An arsenic interstitial defect in α-germanium (q = -1) was studied in GGA-PBEsol (remark: from a small supercell, whose images affect the defect strongly; the host's gap nearly or wholly closes in this functional), where its stretching force constant between As and Ge (the nearest Ge) equals 8.0 eV/Å², its stretching force constant between As and Ge (the 2nd nearest Ge) equals 7.1 eV/Å², its stretching force constant between As and Ge (the 3rd nearest Ge) equals 6.5 eV/Å², its stretching force constant between As and Ge (the 4th nearest Ge) equals 1.1 eV/Å², its stretching force constant between As and Ge (the 5th nearest Ge) equals 1.1 eV/Å² and its stretching force constant between As and Ge (the 6th nearest Ge) equals 1.4 eV/Å².